Calculated properties

crystal	symmetry	case	theory	lowest zone-center optical phonon frequency (negative if imaginary) [cm^-1]
LaAuAs	I41md	-	DFT-r2SCAN	-34.41
BaPdGe3	I4mm	under 2 GPa pressure	DFT-r2SCAN	101.8